Computed values

We ran PBE on the (001) rocksalt PbSe surface (slab thickness = 6.1 Å) (remark: doubtful: it includes the strain energy of another functional's geometry) and found that its surface energy is 0.12 J/m².

We ran PW91 on Ni2PtSi4Ti in Pm, #6 and found that its density of states within about 0.4 eV of the Fermi level is 0.559 states/eV per atom.

We ran r2SCAN+SOC on P(C) (next to 3 Hf and 3 W) in C3Hf2W2 in R-3m, #166 (site fraction 1/12) (remark: doubtful: it includes the strain energy of another functional's geometry) and found that its substitution energy is 1.57 eV.

We ran PBE on ordered Ba0.5Sr0.5TiO3 in Fm-3m, #225 and found that its highest zone-centre vibration of the computed cell is 749.9 cm⁻¹.